Relaxed structures from a DFT study of these cases:
- an O vacancy with added 2 H near the interface of monoclinic HfO2(001) on amorphous SiO2
- an O vacancy near the interface of monoclinic HfO2(001) on amorphous SiO2

They can include metastable forms and reference structures, such as a clean host or a free molecule. Learned potentials proposed many of the starting structures, and made any amorphous part.

A periodic cell (H2Hf50O177Si39), relaxed in r2SCAN:
268
Lattice="11.4649 0 0 0.1224 11.5557 0 0 0 26.6217" pbc="T T T"
O 10.498 1.854 0.109
O 0.537 4.1 0.059
O 2.897 8.661 0.111
O 7.948 8.84 0.103
O 3.458 11.34 0.085
O 1.186 6.751 0.22
O 6.178 4.176 0.296
O 2.795 2.317 0.509
O 9.658 5.327 0.526
O 0.603 9.336 0.531
O 7.469 0.263 0.635
Hf 5.695 11.418 0.673
O 5.468 7.023 0.779
Hf 3.554 6.798 0.977
Hf 10.007 9.041 0.981
Hf 0.793 2.263 1.222
Hf 7.777 4.518 1.242
Hf 9.14 0.81 1.41
Hf 4.748 3.209 1.373
Hf 0.148 5.609 1.589
Hf 2.428 10.13 1.557
Hf 6.839 8.012 1.68
O 1.208 0.344 1.774
O 8.325 2.712 1.804
O 3.633 4.91 1.75
O 5.869 9.752 1.885
O 10.648 7.382 2.004
O 5.498 1.476 2.356
O 10.153 10.719 2.407
O 0.936 3.804 2.544
O 7.774 6.195 2.467
O 3.315 8.391 2.581
O 10.835 1.783 2.743
O 8.632 8.705 2.726
O 6.317 4.056 2.821
O 1.715 6.309 2.809
O 3.883 11.004 2.774
O 3.575 2.885 3.231
O 10.363 5.159 3.249
O 8.177 0.599 3.307
O 1.273 9.777 3.279
O 5.921 7.621 3.508
Hf 0.24 0.041 3.656
Hf 7.175 2.337 3.688
Hf 2.654 4.651 3.692
Hf 9.52 7.01 3.718
Hf 4.864 9.389 3.75
Hf 4.009 1.089 4.026
Hf 1.803 7.97 4.13
Hf 8.696 10.333 4.105
Hf 10.889 3.39 4.159
Hf 6.35 5.724 4.174
O 1.966 0.833 4.403
O 8.88 3.11 4.485
O 4.35 5.439 4.468
O 6.681 10.08 4.452
O 11.255 7.606 4.561
O 5.902 1.355 5.035
O 1.343 3.686 5.094
O 8.253 5.969 5.122
O 10.58 10.594 5.052
O 3.679 8.294 5.165
O 11.177 1.512 5.337
O 4.399 10.77 5.346
O 6.628 3.827 5.39
O 2.096 6.134 5.402
O 8.977 8.427 5.38
O 3.632 2.087 5.906
O 1.393 9.023 5.918
O 10.533 4.405 5.988
O 8.317 11.291 5.964
O 5.99 6.633 6.055
Hf 1.626 1.782 6.276
Hf 10.879 8.683 6.339
Hf 6.31 10.996 6.297
Hf 8.508 4.099 6.353
Hf 3.961 6.418 6.369
Hf 9.933 0.468 6.714
Hf 5.356 2.791 6.713
Hf 3.127 9.712 6.745
Hf 0.808 5.139 6.772
Hf 7.732 7.382 6.798
O 2.158 11.496 7.039
O 8.923 2.237 7.055
O 4.405 4.583 7.122
O 6.734 9.155 7.1
O 11.358 6.934 7.227
O 6.251 1.089 7.653
O 1.695 3.415 7.692
O 10.917 10.324 7.659
O 8.62 5.694 7.772
O 4.03 8.016 7.77
O 0.137 1.351 7.939
O 4.818 10.57 7.931
O 7.048 3.677 8.021
O 2.487 5.989 8.019
O 9.378 8.247 8.055
O 4.323 2.481 8.545
O 2.033 9.368 8.514
O 8.926 0.173 8.586
O 11.274 4.845 8.636
O 6.683 7.071 8.687
Hf 7.955 1.938 8.911
Hf 3.386 4.282 8.95
Hf 5.69 8.85 8.943
Hf 1.091 11.167 8.898
Hf 10.289 6.602 9.09
Hf 4.773 0.644 9.263
Hf 0.245 2.987 9.309
Hf 9.428 9.874 9.385
Hf 7.173 5.263 9.455
Hf 2.522 7.616 9.451
O 2.747 0.322 9.642
O 9.688 2.742 9.618
O 7.409 9.585 9.726
O 5.14 4.927 9.872
O 0.553 7.237 9.979
O 6.635 0.884 10.232
O 11.281 10.212 10.238
O 2.119 3.247 10.283
O 8.998 5.589 10.405
O 4.453 7.779 10.4
O 5.123 10.274 10.523
O 0.485 1.135 10.554
O 7.416 3.352 10.62
O 2.856 5.682 10.585
O 9.765 8.085 10.797
O 4.406 1.625 11.09
O 2.131 8.933 11.093
O 11.336 3.951 11.206
O 8.968 10.958 11.164
Hf 2.402 1.299 11.434
Hf 9.348 3.59 11.545
O 6.743 6.156 11.516
Hf 4.749 6.001 11.589
Hf 7.052 10.46 11.618
Hf 0.187 8.435 11.749
Hf 10.42 0.375 11.79
Hf 6.227 2.181 11.84
Hf 3.824 9.575 11.946
Hf 1.618 4.666 11.986
Hf 8.462 7.042 12.335
O 7.549 8.771 12.392
O 2.853 11.219 12.4
O 1.495 6.938 12.537
O 5.129 3.826 12.565
O 2.579 2.929 12.822
O 11.325 10.274 12.763
O 7.187 0.677 12.872
O 4.008 7.804 13.008
O 9.417 4.954 13.06
O 5.433 10.54 13.059
O 7.862 2.967 13.2
O 3.358 5.439 13.176
O 10.511 7.155 13.202
O 0.48 0.895 13.327
Si 4.039 3.091 13.55
O 0.532 4.83 13.621
Si 2.754 6.906 13.561
Si 8.573 1.304 13.706
O 4.739 1.564 13.657
H 7.85 3.693 13.842
H 0.566 1.641 13.935
Si 10.639 5.632 13.919
O 1.57 9.46 14.155
Si 0.613 10.896 14.198
Si 4.999 0.018 14.271
O 7.987 6.788 14.302
O 3.871 3.572 15.039
O 3.913 10.861 15.028
O 2.353 7.194 15.104
O 10.737 10.713 15.139
O 8.175 1.619 15.332
O 1.411 0.12 15.407
O 6.088 0.197 15.425
O 10.46 5.376 15.516
Si 1.587 8.565 15.527
O 8.923 8.856 15.615
Si 8.1 7.459 15.75
O 11.509 8.35 15.925
Si 10.329 9.477 16.069
Si 2.773 10.979 16.154
Si 6.861 1.345 16.253
O 5.94 2.7 16.433
O 6.64 7.749 16.362
Si 4.549 3.549 16.497
O 2.367 9.464 16.628
O 4.727 5.109 16.858
O 8.811 6.592 16.957
Si 10.159 5.714 17.073
O 3.214 0.261 17.404
O 3.43 2.902 17.455
O 4.464 7.683 17.642
O 10.244 9.961 17.588
O 7.129 0.739 17.735
O 11.405 6.531 17.705
Si 5.989 8.263 17.736
O 6.263 9.847 17.816
Si 4.08 6.129 17.946
O 9.984 4.473 18.146
O 2.487 5.969 18.06
Si 2.962 1.6 18.273
O 1.397 1.669 18.643
Si 6.979 11.003 18.7
Si 1.09 6.273 18.803
O 6.572 7.651 19.136
Si 10.017 10.421 19.1
O 4.801 5.697 19.329
O 8.416 10.58 19.342
O 10.701 0.237 19.36
O 3.902 1.568 19.568
Si 10.646 4.236 19.643
O 0.613 5.003 19.685
O 1.247 7.583 19.715
Si 0.304 1.357 19.802
O 5.915 11.283 19.887
O 10.896 2.692 20.006
Si 6.052 6.423 20.048
O 10.677 9.298 20.068
O 7.286 5.419 20.275
O 1.785 10.012 20.468
Si 4.759 0.718 20.628
Si 0.681 8.815 20.565
O 9.718 4.812 20.841
O 1.125 0.905 21.144
O 5.727 1.733 21.419
Si 8.261 4.978 21.489
O 5.466 6.845 21.509
O 3.755 11.499 21.534
Si 2.157 11.166 21.561
O 5.175 4.212 21.988
O 7.69 3.554 22.078
O 0.55 8.395 22.125
Si 6.181 2.983 22.313
Si 5.024 5.717 22.584
O 8.265 6.151 22.639
O 1.692 10.582 23.021
O 3.539 5.864 23.139
Si 0.741 9.307 23.441
O 6.029 2.432 23.839
O 6.006 5.827 23.868
Si 7.406 6.594 23.962
O 10.772 9.798 23.978
O 7.14 8.164 24.235
O 10.138 0.703 24.33
O 11.223 3.001 24.423
O 1.733 4.649 24.377
O 8.282 10.422 24.502
O 3.52 1.444 24.582
Si 3.232 5.179 24.584
O 1.355 8.406 24.627
O 10.748 5.533 24.758
Si 9.81 10.772 24.811
Si 4.812 2.427 24.881
O 4.175 3.9 24.935
Si 0.343 4.367 25.068
Si 11.091 1.623 25.208
O 8.18 6.029 25.276
Si 7.282 9.407 25.286
O 1.128 1.086 25.672
O 3.455 6.218 25.742
O 5.951 10.195 25.715
Si 9.709 6.238 25.771
Si 2.762 1.109 25.976
O 10.157 7.748 26.009
Si 1.395 8.236 26.221
O 5.237 1.836 26.351
O 9.98 10.784 26.429

A periodic cell (H2Hf50O177Si39), relaxed in r2SCAN:
268
Lattice="11.4649 0 0 0.1224 11.5557 0 0 0 26.6217" pbc="T T T"
O 10.502 1.848 0.119
O 0.538 4.093 0.065
O 2.899 8.649 0.115
O 7.951 8.834 0.111
O 3.462 11.331 0.087
O 1.18 6.745 0.212
O 6.191 4.165 0.297
O 2.803 2.308 0.516
O 9.665 5.323 0.53
O 0.608 9.332 0.532
O 7.474 0.251 0.662
Hf 5.699 11.412 0.692
O 5.466 7.009 0.807
Hf 3.549 6.788 0.995
Hf 10.013 9.037 0.987
Hf 0.801 2.257 1.228
Hf 7.787 4.508 1.248
Hf 9.148 0.805 1.425
Hf 4.762 3.202 1.379
Hf 0.157 5.604 1.592
Hf 2.438 10.124 1.56
O 3.639 4.892 1.749
Hf 6.848 8 1.688
O 1.215 0.337 1.776
O 8.335 2.705 1.815
O 5.88 9.739 1.891
O 10.653 7.375 2.004
O 5.516 1.471 2.372
O 10.163 10.713 2.415
O 0.949 3.8 2.547
O 7.788 6.186 2.473
O 3.331 8.391 2.586
O 8.641 8.702 2.731
O 10.847 1.781 2.75
O 6.328 4.051 2.823
O 1.739 6.309 2.793
O 3.901 11.004 2.771
O 3.596 2.879 3.245
O 8.201 0.6 3.336
O 10.384 5.157 3.263
O 1.288 9.773 3.283
O 5.948 7.622 3.528
Hf 0.251 0.036 3.661
Hf 7.185 2.335 3.703
Hf 2.667 4.643 3.691
Hf 9.53 7.005 3.721
Hf 4.88 9.385 3.755
Hf 4.024 1.081 4.04
Hf 1.819 7.965 4.131
Hf 8.705 10.324 4.119
Hf 10.902 3.383 4.168
Hf 6.366 5.713 4.18
O 1.98 0.832 4.401
O 8.894 3.114 4.488
O 4.362 5.444 4.457
O 6.692 10.092 4.456
O 11.269 7.604 4.554
O 5.926 1.341 5.064
O 1.359 3.679 5.095
O 8.271 5.957 5.13
O 10.594 10.588 5.057
O 3.695 8.286 5.167
O 11.188 1.502 5.338
O 4.408 10.764 5.348
O 6.638 3.815 5.387
O 2.107 6.128 5.393
O 8.988 8.418 5.375
O 3.652 2.065 5.922
O 1.409 9.013 5.919
O 10.551 4.371 6.021
O 8.337 11.243 6.009
O 6.005 6.605 6.065
Hf 1.642 1.782 6.276
Hf 10.892 8.679 6.332
Hf 6.321 10.994 6.313
Hf 8.519 4.075 6.368
Hf 3.975 6.405 6.363
Hf 9.95 0.467 6.723
Hf 5.383 2.776 6.736
Hf 3.144 9.705 6.743
Hf 0.827 5.142 6.773
Hf 7.747 7.371 6.794
O 8.896 2.195 7.04
O 2.164 11.487 7.033
O 4.399 4.558 7.102
O 6.724 9.134 7.081
O 11.358 6.926 7.215
O 6.285 1.069 7.707
O 1.703 3.41 7.689
O 10.933 10.31 7.662
O 8.64 5.685 7.778
O 4.045 8.008 7.766
O 0.148 1.352 7.932
O 4.829 10.57 7.934
O 7.05 3.671 8.005
O 2.506 5.992 8.004
O 9.387 8.238 8.044
O 2.052 9.361 8.512
O 4.346 2.472 8.563
O 9.014 0.197 8.66
O 11.363 4.89 8.675
O 6.704 7.073 8.683
Hf 3.384 4.267 8.94
Hf 5.688 8.834 8.924
Hf 1.117 11.163 8.88
Hf 7.993 1.927 8.959
Hf 10.296 6.593 9.087
Hf 4.812 0.64 9.3
Hf 0.229 2.995 9.301
Hf 7.178 5.252 9.431
Hf 2.527 7.603 9.447
Hf 9.454 9.852 9.377
O 9.663 2.945 9.488
O 2.776 0.303 9.642
O 7.424 9.592 9.683
O 5.135 4.957 9.826
O 0.557 7.26 9.967
O 11.299 10.222 10.235
O 6.674 0.836 10.328
O 2.124 3.23 10.275
O 9.006 5.568 10.412
O 4.45 7.769 10.399
O 0.497 1.122 10.515
O 5.14 10.243 10.515
O 7.351 3.376 10.576
O 2.848 5.663 10.569
O 9.768 8.064 10.788
O 4.438 1.614 11.111
O 2.138 8.944 11.092
O 9.005 10.856 11.203
O 11.334 3.843 11.25
Hf 2.444 1.296 11.418
Hf 9.287 3.6 11.528
O 6.749 6.133 11.499
Hf 4.762 5.978 11.562
Hf 7.077 10.397 11.572
Hf 10.46 0.361 11.703
Hf 0.189 8.423 11.75
Hf 6.333 2.195 11.888
Hf 3.828 9.559 11.931
Hf 1.607 4.644 11.969
Hf 8.475 6.995 12.331
O 7.489 8.708 12.355
O 2.898 11.225 12.419
O 5.137 3.829 12.497
O 1.506 6.926 12.499
O 11.298 10.263 12.741
O 2.589 2.925 12.812
O 9.448 5.004 13.013
O 3.998 7.817 13.026
O 5.444 10.603 13.049
O 7.423 0.509 13.059
O 7.874 2.939 13.088
O 3.367 5.431 13.156
O 10.541 7.185 13.213
O 0.509 0.868 13.27
Si 4.054 3.134 13.511
Si 2.748 6.894 13.543
O 0.547 4.843 13.618
O 4.777 1.604 13.664
Si 8.728 1.652 13.769
H 7.071 0.164 13.921
H 0.523 1.627 13.868
Si 10.652 5.646 13.91
O 1.539 9.458 14.139
Si 0.574 10.884 14.172
Si 4.91 0.046 14.255
O 8.018 6.832 14.301
O 3.889 3.616 15.001
O 2.301 7.177 15.078
O 10.66 10.724 15.071
O 3.883 10.918 15.088
O 6.155 0.199 15.291
O 1.342 0.092 15.417
O 8.168 1.715 15.372
O 10.468 5.391 15.508
Si 1.544 8.55 15.505
O 8.864 8.903 15.689
Si 8.089 7.469 15.762
O 11.462 8.38 15.914
Si 10.294 9.52 16.066
Si 6.844 1.359 16.237
Si 2.699 10.967 16.183
O 6.615 7.716 16.364
O 5.845 2.631 16.459
Si 4.487 3.528 16.487
O 2.34 9.432 16.611
O 4.699 5.066 16.908
O 8.809 6.6 16.958
Si 10.155 5.72 17.063
O 3.319 2.866 17.378
O 3.118 0.223 17.454
O 4.433 7.656 17.632
O 10.286 10.065 17.569
O 7.104 0.693 17.685
O 11.395 6.547 17.702
Si 5.953 8.242 17.727
O 6.204 9.831 17.794
Si 4.051 6.11 17.967
O 9.981 4.481 18.141
O 2.46 5.951 18.066
Si 2.894 1.599 18.273
O 1.339 1.672 18.675
Si 6.942 10.979 18.673
Si 1.07 6.284 18.808
O 6.533 7.657 19.14
Si 9.993 10.434 19.096
O 8.38 10.542 19.303
O 10.631 0.258 19.438
O 4.761 5.711 19.364
O 3.883 1.609 19.534
Si 10.622 4.257 19.648
O 0.588 5.024 19.699
O 1.245 7.6 19.709
Si 0.254 1.373 19.845
O 5.886 11.304 19.853
O 10.861 2.717 20.035
O 10.653 9.286 20.036
Si 6.022 6.435 20.066
O 7.256 5.431 20.282
O 1.745 10.042 20.456
Si 4.734 0.745 20.596
Si 0.659 8.827 20.554
O 9.691 4.845 20.835
O 1.091 0.924 21.177
O 5.705 1.751 21.394
Si 8.238 4.99 21.491
O 5.453 6.86 21.532
O 3.729 11.525 21.498
Si 2.134 11.182 21.559
O 5.163 4.223 21.999
O 7.675 3.559 22.072
O 0.532 8.41 22.115
Si 6.167 2.987 22.307
Si 5.015 5.724 22.603
O 8.248 6.157 22.645
O 1.696 10.579 23.019
O 3.531 5.868 23.159
Si 0.74 9.307 23.44
O 6.021 2.417 23.827
O 5.999 5.828 23.886
Si 7.4 6.595 23.976
O 10.774 9.799 23.983
O 7.133 8.164 24.247
O 10.137 0.7 24.338
O 11.218 2.997 24.431
O 1.737 4.633 24.387
O 8.283 10.419 24.511
O 3.522 1.436 24.587
Si 3.233 5.169 24.6
O 1.358 8.405 24.623
O 10.752 5.53 24.762
Si 9.811 10.769 24.819
Si 4.815 2.416 24.884
O 4.181 3.891 24.94
Si 0.343 4.361 25.075
Si 11.092 1.619 25.218
O 8.183 6.027 25.282
Si 7.282 9.406 25.298
O 1.131 1.085 25.678
O 5.955 10.197 25.729
O 3.457 6.204 25.761
Si 9.713 6.236 25.776
Si 2.765 1.102 25.982
O 10.159 7.748 26.01
Si 1.398 8.231 26.219
O 5.246 1.827 26.354
O 9.982 10.78 26.437

A periodic cell (H2Hf50O177Si39), relaxed in r2SCAN:
268
Lattice="11.4649 0 0 0.1224 11.5557 0 0 0 26.6217" pbc="T T T"
O 10.501 1.847 0.125
O 0.542 4.092 0.069
O 2.898 8.646 0.119
O 7.952 8.836 0.124
O 3.463 11.329 0.097
O 1.175 6.747 0.207
O 6.191 4.162 0.307
O 2.806 2.306 0.525
O 9.668 5.317 0.54
O 0.609 9.332 0.534
O 7.475 0.249 0.677
Hf 5.698 11.41 0.706
O 5.463 7.008 0.822
Hf 3.545 6.786 1.001
Hf 10.014 9.036 0.992
Hf 0.802 2.256 1.232
Hf 7.788 4.505 1.256
Hf 9.15 0.804 1.436
Hf 4.764 3.197 1.387
Hf 0.16 5.604 1.594
Hf 2.439 10.121 1.565
Hf 6.849 7.997 1.699
O 1.216 0.335 1.783
O 8.335 2.702 1.827
O 3.642 4.887 1.756
O 5.884 9.737 1.905
O 10.651 7.371 2.008
O 5.52 1.469 2.386
O 10.164 10.712 2.421
O 7.791 6.182 2.481
O 0.951 3.799 2.551
O 3.335 8.39 2.593
O 8.643 8.701 2.742
O 10.848 1.78 2.754
O 6.33 4.047 2.833
O 1.747 6.31 2.791
O 3.903 11 2.781
O 3.597 2.874 3.253
O 10.39 5.154 3.273
O 1.288 9.768 3.287
O 8.206 0.598 3.355
O 5.956 7.619 3.544
Hf 0.248 0.031 3.663
Hf 7.184 2.33 3.717
Hf 2.669 4.638 3.693
Hf 9.529 6.999 3.726
Hf 4.885 9.382 3.768
Hf 4.026 1.076 4.052
Hf 1.826 7.963 4.134
Hf 8.701 10.318 4.133
Hf 10.899 3.378 4.174
Hf 6.368 5.704 4.19
O 1.98 0.825 4.407
O 8.894 3.11 4.502
O 4.363 5.44 4.465
O 6.691 10.095 4.472
O 11.274 7.602 4.55
O 5.93 1.331 5.083
O 1.357 3.672 5.097
O 8.272 5.946 5.139
O 10.593 10.582 5.064
O 3.699 8.28 5.177
O 11.181 1.489 5.335
O 6.637 3.804 5.398
O 2.107 6.123 5.396
O 8.988 8.406 5.38
O 4.409 10.759 5.363
O 3.653 2.059 5.93
O 1.413 9.013 5.922
O 10.553 4.348 6.043
O 8.34 11.214 6.046
O 6.005 6.59 6.08
Hf 1.642 1.778 6.273
Hf 10.897 8.673 6.323
Hf 6.319 10.994 6.339
Hf 8.519 4.055 6.388
Hf 3.975 6.393 6.374
Hf 9.955 0.461 6.733
Hf 5.386 2.766 6.758
Hf 0.829 5.141 6.774
Hf 7.745 7.358 6.795
Hf 3.152 9.696 6.755
O 8.875 2.16 7.049
O 2.179 11.488 7.045
O 4.392 4.546 7.113
O 6.718 9.12 7.088
O 11.346 6.918 7.207
O 6.283 1.061 7.741
O 1.7 3.406 7.69
O 10.923 10.293 7.666
O 8.639 5.678 7.786
O 4.051 8.001 7.777
O 0.142 1.349 7.907
O 7.043 3.665 8.011
O 2.503 5.99 8.01
O 9.386 8.229 8.042
O 4.826 10.563 7.956
O 2.047 9.351 8.518
O 4.33 2.46 8.576
O 9.044 0.186 8.746
O 11.393 4.911 8.689
O 6.716 7.072 8.7
Hf 5.696 8.827 8.931
Hf 1.129 11.168 8.874
Hf 8.007 1.909 8.995
Hf 3.369 4.255 8.956
Hf 10.296 6.578 9.088
Hf 4.778 0.643 9.339
Hf 0.223 2.997 9.286
O 9.643 3.028 9.427
Hf 7.167 5.237 9.435
Hf 9.467 9.809 9.354
Hf 2.52 7.594 9.454
O 2.764 0.266 9.704
O 7.43 9.641 9.683
O 5.127 4.949 9.831
O 0.544 7.273 9.962
O 11.281 10.281 10.239
O 2.115 3.22 10.287
O 6.677 0.794 10.368
O 0.512 1.157 10.43
O 8.997 5.57 10.426
O 4.44 7.754 10.411
O 5.126 10.211 10.533
O 7.33 3.362 10.577
O 2.839 5.649 10.579
O 9.758 8.078 10.781
O 4.423 1.599 11.142
O 2.121 8.947 11.106
O 11.317 3.806 11.25
O 9.037 10.7 11.382
Hf 2.376 1.248 11.517
Hf 9.282 3.596 11.505
O 6.735 6.118 11.511
Hf 4.747 5.954 11.578
Hf 6.969 10.403 11.591
Hf 10.588 0.422 11.694
Hf 0.192 8.394 11.785
Hf 6.319 2.184 11.902
Hf 3.82 9.504 11.949
Hf 1.603 4.606 11.982
H 9.383 10.061 12.045
Hf 8.461 6.975 12.326
O 7.491 8.713 12.32
O 5.14 3.819 12.512
O 1.504 6.9 12.491
O 3.036 11.206 12.46
O 11.059 10.142 12.749
O 2.599 2.914 12.819
O 0.61 0.706 13.007
O 9.412 4.984 13.011
O 3.999 7.767 13.043
O 7.406 0.481 13.056
O 7.891 2.901 13.07
O 5.46 10.539 13.09
O 3.345 5.401 13.17
O 10.526 7.147 13.187
Si 4.056 3.112 13.523
O 0.525 4.832 13.608
Si 2.729 6.864 13.552
O 4.778 1.579 13.681
Si 8.748 1.622 13.757
H 7.059 0.161 13.932
Si 10.626 5.616 13.903
O 1.484 9.476 14.036
Si 0.561 10.958 14.082
Si 4.902 0.014 14.268
O 8.022 6.868 14.296
O 3.92 3.623 15.004
O 2.238 7.204 15.058
O 10.678 10.841 15.059
O 3.911 10.863 15.126
O 1.377 0.135 15.303
O 6.163 0.19 15.29
O 8.193 1.678 15.356
Si 1.467 8.589 15.425
O 10.432 5.383 15.5
O 8.816 9.02 15.595
Si 8.104 7.554 15.736
O 11.379 8.424 15.814
Si 10.259 9.609 15.998
Si 2.66 10.985 16.14
Si 6.863 1.349 16.228
O 5.885 2.637 16.442
O 6.633 7.743 16.365
Si 4.524 3.529 16.485
O 2.241 9.46 16.552
O 4.738 5.065 16.913
O 8.887 6.75 16.937
Si 10.177 5.788 17.045
O 3.057 0.224 17.433
O 3.358 2.863 17.37
O 10.248 10.088 17.526
O 11.471 6.567 17.636
O 4.449 7.658 17.631
O 7.113 0.698 17.684
Si 5.965 8.255 17.731
O 6.208 9.844 17.804
Si 4.083 6.107 17.97
O 2.497 5.932 18.081
O 9.954 4.58 18.151
Si 2.891 1.604 18.253
O 1.343 1.728 18.667
Si 6.951 10.989 18.681
Si 1.099 6.301 18.787
O 6.547 7.671 19.145
Si 10 10.454 19.062
O 8.391 10.559 19.308
O 10.644 0.278 19.396
O 4.79 5.715 19.37
O 3.886 1.589 19.51
Si 10.613 4.299 19.64
O 0.579 5.062 19.688
O 1.268 7.621 19.688
Si 0.248 1.406 19.818
O 5.898 11.31 19.866
O 10.843 2.747 19.993
O 10.675 9.303 19.989
Si 6.04 6.451 20.075
O 7.276 5.451 20.298
O 1.755 10.064 20.446
Si 0.673 8.846 20.53
Si 4.733 0.752 20.592
O 9.703 4.857 20.859
O 1.078 0.947 21.156
O 5.697 1.771 21.384
Si 8.247 4.999 21.509
O 5.461 6.873 21.541
Si 2.124 11.209 21.549
O 3.721 11.55 21.504
O 5.166 4.236 22.003
O 7.676 3.567 22.08
O 0.532 8.432 22.094
Si 6.165 2.996 22.307
Si 5.018 5.736 22.608
O 8.255 6.159 22.67
O 1.678 10.604 23.008
O 3.533 5.876 23.165
Si 0.735 9.321 23.427
O 6.016 2.417 23.825
O 5.996 5.834 23.895
Si 7.399 6.596 23.994
O 10.765 9.796 23.978
O 10.139 0.699 24.345
O 7.134 8.165 24.264
O 11.223 2.994 24.436
O 1.735 4.64 24.389
O 8.279 10.423 24.522
O 3.523 1.432 24.595
Si 3.233 5.17 24.602
O 1.358 8.423 24.617
O 10.745 5.524 24.769
Si 9.81 10.768 24.823
Si 4.815 2.414 24.887
O 4.178 3.889 24.941
Si 0.343 4.361 25.079
Si 11.093 1.617 25.224
O 8.175 6.025 25.304
Si 7.282 9.408 25.311
O 1.132 1.084 25.689
O 5.954 10.196 25.743
O 3.458 6.199 25.768
Si 9.711 6.232 25.786
Si 2.767 1.1 25.991
O 10.155 7.745 26.016
Si 1.397 8.234 26.214
O 5.248 1.825 26.359
O 9.983 10.778 26.441
